Computed values

formula, space group, system, method, remark, result
amorphous InGaZnO4 (cooled at 3 K/ps), -, -, r²SCAN, a learned potential made the glass; not checked against measurements, average effective mass of electrons 0.235 m_e
zinc blende Si0.5Ge0.5, -, "(C_Si + Va_Si) complex, an ordered alloy, net spin 1 μB at charge +1 and 0 μB at charge 0", DD-r²SCAN, the same atoms are lower as another defect; the spin is unsure; may be a broken-symmetry spin state; such values missed their lab check, "spectral width of the emission at T = 0 K (e⁻ capture, initial q = +1) 0.08 eV"
ZnO, #186, "Ga_Zn at the (0001) I1 stacking fault, charge +1", r²SCAN, not checked against measurements, "dopant segregation energy at the site closest to the fault plane, taken from the side of the polar fault with the lower dopant energy, negative values meaning segregation is favored 0.027 eV; dopant segregation energy at the most favorable site near the fault, taken from the side of the polar fault with the lower dopant energy, negative values meaning segregation is favored 0.000 eV"
OH-terminated α-cristobalite SiO2(101) bearing 4.9 single Si–OH groups per square nanometer, -, "O atom (in C9H17HfN2O3; bonded to O and C; accepting an H bond from O) of the adsorbed product of the step O-Hf(C5H5)(NMe2)2* + O3 → O-Hf(NMe2)2(C5H5O3)* (earlier: HfCp(NMe2)3 binds at O-H and loses NMe2 as HNMe2), coverage 0.61 per nm²", r²SCAN on r²SCAN+rVV10 geometries, the product may have lower forms, Bader charge on O in the ground state -0.57 e